| Crystal | System | Functional | Remark | Result |
|---|---|---|---|---|
| amorphous In-Ga-Zn oxide (In:Ga:Zn = 4:1:1) | O atom (bonded to 3 In; 3.89 Å from the defect) at interstitial H (charge -1; as a hydroxyl; nearest metals Zn at 2.3 Å, In at 2.5 Å, In at 2.6 Å, In at 2.6 Å and In at 2.8 Å) | HSE06 on r²SCAN geometries | such values missed their lab check; a learned potential made the glass; it may ionize in a larger cell; metals trap two of the electrons, and in HSE06 such forms are almost never as stable as charge +1 | ¹⁷O QCC (C_Q) -1.68 MHz |
| amorphous oxide with a metal composition of In:Ga:Zn = 10:1:1 | O atom (bonded to 2 In, 1 Ga and 1 Zn at 1.83 to 2.22 Å), undefected host, quenched structure no. 2 | LAK on r²SCAN geometries | such values missed their lab check; a learned potential made the glass; the sign means little, as η is near 1 | ¹⁷O QCC (C_Q) -1.85 MHz |
| amorphous In-Ga-Zn oxide (In:Ga:Zn = 2:1:1) | O atom (bonded to 3 In and 1 Zn; 2.50 Å from the defect) at interstitial H (charge -1; as H on metal; nearest metals In at 1.8 Å, Zn at 2.0 Å, In at 2.8 Å, In at 2.9 Å and Ga at 2.9 Å) | r²SCAN | such values missed their lab check; a learned potential made the glass; usually not the lowest form at this charge | ¹⁷O QCC (C_Q) -2.60 MHz; asymmetry parameter η of the electric field gradient tensor 0.83 |
| amorphous oxide with a metal composition of In:Ga:Zn = 3:1:1 | O atom (bonded to 4 In; 3.95 Å from the defect) at interstitial H (charge +1; as a hydroxyl; nearest metals Zn at 2.4 Å, In at 2.6 Å, Ga at 2.7 Å, In at 3.1 Å and In at 3.1 Å) | HSE06 on r²SCAN geometries | such values missed their lab check; a learned potential made the glass | ¹⁷O QCC (C_Q) -1.92 MHz |
| a-InGaZnO4 cooled at a rate of 3 × 10¹² K/s | O atom (bonded to 1 In, 1 Ga and 1 Zn at 1.85 to 2.19 Å), undefected host, quenched structure no. 8 | HSE06 on r²SCAN geometries | such values missed their lab check; a learned potential made the glass | ¹⁷O QCC (C_Q) 5.66 MHz |
| amorphous oxide with a metal composition of In:Ga:Zn = 1:3:6 | O atom (bonded to 3 In and 1 Ga; to 2 In and 1 Ga without the defect; 3.18 Å from the defect) at an O vacancy holding two H (charge 0; as two H on metals; the missing O was bonded to 1 In, 1 Ga and 2 Zn; nearest metals Ga at 1.8 Å, Zn at 1.8 Å, Zn at 2.5 Å, In at 2.9 Å and Zn at 3.5 Å) | r²SCAN | such values missed their lab check; a learned potential made the glass; includes a lasting rearrangement of the glass | ¹⁷O QCC (C_Q) 1.48 MHz; asymmetry parameter η of the electric field gradient tensor 0.07 |
| amorphous oxide with a metal composition of In:Ga:Zn = 1:1:4 | O atom (bonded to 1 In, 1 Ga and 1 Zn; 2.80 Å from the defect) at interstitial H (charge -1; as H on metal; nearest metals Zn at 1.6 Å, Zn at 1.7 Å, Zn at 2.9 Å, Ga at 3.2 Å and In at 3.5 Å) | LAK on r²SCAN geometries | such values missed their lab check; a learned potential made the glass; usually not the lowest form at this charge; includes a lasting rearrangement of the glass | ¹⁷O QCC (C_Q) 3.54 MHz |
| amorphous Ga-Zn-O with Ga:Zn = 1:2 | O atom (bonded to 1 Ga and 3 Zn at 1.84 to 2.20 Å), undefected host, quenched structure no. 1 | HSE06 on r²SCAN geometries | such values missed their lab check; a learned potential made the glass; the sign means little, as η is near 1 | ¹⁷O QCC (C_Q) -3.50 MHz |
| amorphous oxide with a metal composition of In:Ga:Zn = 4:2:3 | O atom (neighbours Zn at 1.94 Å (which has 4 O), Ga at 2.06 Å (5 O), Zn at 2.12 Å (5 O), In at 2.30 Å (5 O); 3.25 Å from the defect) at an O vacancy (charge 0; the missing O was bonded to 3 In and 1 Zn; nearest metals In at 1.8 Å, Zn at 1.8 Å, In at 2.5 Å, In at 3.1 Å and Zn at 3.6 Å) | HSE06 on r²SCAN geometries | such values missed their lab check; a learned potential made the glass | ¹⁷O QCC (C_Q) -2.41 MHz; asymmetry parameter η of the electric field gradient tensor 0.32 |
| amorphous In-Zn-O with In:Zn = 1:3 | O atom (neighbours Zn at 1.91 Å (which has 3 O), Zn at 2.00 Å (4 O), Zn at 2.01 Å (4 O), In at 2.14 Å (5 O); 3.08 Å from the defect) at an O vacancy (charge +2; the missing O was bonded to 2 In and 2 Zn; nearest metals In at 2.2 Å, Zn at 2.5 Å, Zn at 2.5 Å, In at 2.7 Å and In at 3.2 Å) | HSE06 on r²SCAN geometries | such values missed their lab check; a learned potential made the glass | ¹⁷O QCC (C_Q) 2.31 MHz; asymmetry parameter η of the electric field gradient tensor 0.54 |
| amorphous oxide with a metal composition of In:Ga:Zn = 1:1:2 | O atom (bonded to 1 In and 3 Zn; 3.52 Å from the defect) at interstitial H (charge +1; as a hydroxyl; nearest metals Zn at 2.3 Å, In at 2.5 Å, Zn at 2.6 Å, In at 2.7 Å and Zn at 3.2 Å) | LAK on r²SCAN geometries | such values missed their lab check; a learned potential made the glass | ¹⁷O QCC (C_Q) 1.22 MHz |
| amorphous In2O3 | O atom (bonded to 3 In at 2.03 to 2.11 Å), defect-free, quenched sample 3 | r²SCAN | such values missed their lab check; a learned potential made the glass | ¹⁷O QCC (C_Q) 5.58 MHz; asymmetry parameter η of the electric field gradient tensor 0.22 |
| amorphous oxide with a metal composition of In:Ga:Zn = 2:3:1 | O atom (bonded to 2 In and 1 Ga; 3.24 Å from the defect) at an O vacancy holding one H (charge +1; as H on metal; the missing O was bonded to 2 In and 1 Ga; nearest metals Ga at 1.7 Å, In at 2.1 Å, In at 3.3 Å, In at 3.5 Å and Ga at 3.6 Å) | r²SCAN | such values missed their lab check; a learned potential made the glass | ¹⁷O QCC (C_Q) 4.41 MHz; asymmetry parameter η of the electric field gradient tensor 0.69 |
| amorphous In-Ga-O with In:Ga = 1:5 | O atom (bonded to 3 Ga; 3.32 Å from the defect) at interstitial H (charge +1; as a hydroxyl; nearest metals Ga at 2.4 Å, Ga at 2.5 Å, In at 2.5 Å, Ga at 2.8 Å and Ga at 2.9 Å) | HSE06 on r²SCAN geometries | such values missed their lab check; a learned potential made the glass | ¹⁷O QCC (C_Q) 4.12 MHz |
| amorphous oxide with a metal composition of In:Ga:Zn = 2:1:3 | O atom (bonded to 1 In, 1 Ga and 2 Zn; to 3 Zn without the defect; 2.38 Å from the defect) at interstitial H (charge -1; as H on metal; nearest metals Zn at 1.6 Å, Zn at 1.9 Å, Zn at 2.8 Å, Zn at 3.0 Å and In at 3.1 Å) | r²SCAN | such values missed their lab check; a learned potential made the glass; the structure isn't a minimum in HSE06; usually not the lowest form at this charge | ¹⁷O QCC (C_Q) -2.96 MHz; asymmetry parameter η of the electric field gradient tensor 0.37 |
| amorphous In-Zn-O with In:Zn = 2:1 | O atom (bonded to 2 In and 2 Zn; 3.58 Å from the defect) at an O vacancy holding two H (charge +2; as one H on metal and a hydroxyl; the missing O was bonded to 2 In and 2 Zn; nearest metals In at 2.0 Å, Zn at 2.1 Å, In at 2.7 Å, Zn at 3.3 Å and Zn at 3.4 Å) | r²SCAN | such values missed their lab check; a learned potential made the glass | ¹⁷O QCC (C_Q) 2.64 MHz; asymmetry parameter η of the electric field gradient tensor 0.23 |
| amorphous In-Ga-Zn oxide (In:Ga:Zn = 1:3:2) | O atom (bonded to 2 In and 2 Zn at 1.97 to 2.26 Å), defect-free, quenched sample 7 | r²SCAN | such values missed their lab check; a learned potential made the glass; the sign means little, as η is near 1 | ¹⁷O QCC (C_Q) 1.41 MHz; asymmetry parameter η of the electric field gradient tensor 0.95 |
| amorphous In-Ga oxide (In:Ga = 3:1) | O atom (bonded to 4 In; 3.75 Å from the defect) at interstitial H (charge -1; as H on metal; nearest metals In at 1.8 Å, In at 1.9 Å, Ga at 2.8 Å, Ga at 3.0 Å and Ga at 3.7 Å) | HSE06 on r²SCAN geometries | such values missed their lab check; a learned potential made the glass; usually not the lowest form at this charge | ¹⁷O QCC (C_Q) 1.78 MHz |
| amorphous Ga-Zn-O with Ga:Zn = 1:5 | O atom (bonded to 1 Ga and 3 Zn; 2.90 Å from the defect) at an O vacancy holding one H (charge +1; as H on metal; the missing O was bonded to 4 Zn; nearest metals Zn at 1.7 Å, Zn at 2.1 Å, Zn at 2.7 Å, Zn at 2.7 Å and Ga at 3.2 Å) | LAK on r²SCAN geometries | such values missed their lab check; a learned potential made the glass | ¹⁷O QCC (C_Q) 2.17 MHz |
| amorphous oxide with a metal composition of In:Ga:Zn = 5:1:6 | O atom (bonded to 3 In and 1 Zn; 3.49 Å from the defect) at an O vacancy holding two H (charge 0; as two H on metals; the missing O was bonded to 1 In, 1 Ga and 1 Zn; nearest metals Zn at 1.9 Å, Ga at 1.9 Å, In at 2.3 Å, Zn at 3.4 Å and Zn at 3.5 Å) | HSE06 on r²SCAN geometries | such values missed their lab check; a learned potential made the glass | ¹⁷O QCC (C_Q) -3.35 MHz |
| amorphous oxide with a metal composition of In:Ga:Zn = 3:1:2 | O atom (bonded to 3 In and 1 Zn; 3.32 Å from the defect) at interstitial H (charge -1; as a hydroxyl; nearest metals In at 2.7 Å, In at 2.8 Å, In at 2.8 Å, Ga at 2.9 Å and Zn at 3.3 Å) | LAK on r²SCAN geometries | such values missed their lab check; a learned potential made the glass; it may ionize in a larger cell; metals trap two of the electrons, and in HSE06 such forms are almost never as stable as charge +1 | ¹⁷O QCC (C_Q) 1.79 MHz |
| amorphous oxide with a metal composition of In:Ga:Zn = 2:2:1 | O atom (bonded to 2 In, 1 Ga and 1 Zn at 1.84 to 2.35 Å), undefected host, quenched structure no. 4 | HSE06 on r²SCAN geometries | such values missed their lab check; a learned potential made the glass | ¹⁷O QCC (C_Q) -1.53 MHz |
| amorphous In-Ga-O with In:Ga = 2:1 | O atom (bonded to 2 In and 1 Ga at 1.80 to 2.19 Å), undefected host, quenched structure no. 1 | r²SCAN | such values missed their lab check; a learned potential made the glass | ¹⁷O QCC (C_Q) 5.03 MHz; asymmetry parameter η of the electric field gradient tensor 0.23 |
| amorphous In-Zn oxide (In:Zn = 1:1) | O atom (bonded to 3 In and 1 Zn; 2.77 Å from the defect) at interstitial H (charge -1; as H on metal; nearest metals In at 1.8 Å, Zn at 2.3 Å, Zn at 2.7 Å, Zn at 2.9 Å and Zn at 3.0 Å) | LAK on r²SCAN geometries | such values missed their lab check; a learned potential made the glass; usually not the lowest form at this charge; includes a lasting rearrangement of the glass | ¹⁷O QCC (C_Q) 1.86 MHz |
| amorphous Ga-Zn oxide (Ga:Zn = 2:1) | O atom (bonded to 3 Ga at 1.85 to 1.93 Å), defect-free, quenched sample 2 | r²SCAN with semicore states | such values missed their lab check; a learned potential made the glass | ¹⁷O QCC (C_Q) 6.32 MHz |
| amorphous Ga2O3 | O atom (bonded to 4 Ga; 2.47 Å from the defect) at an O vacancy holding one H (charge -1; as H on metal; the missing O was bonded to 3 Ga; nearest metals Ga at 1.3 Å, Ga at 1.6 Å, Ga at 2.6 Å, Ga at 3.5 Å and Ga at 3.5 Å) | r²SCAN | such values missed their lab check; a learned potential made the glass; metals trap two of the electrons, and in HSE06 such forms are almost never as stable as charge +1 | ¹⁷O QCC (C_Q) -1.80 MHz; asymmetry parameter η of the electric field gradient tensor 0.78 |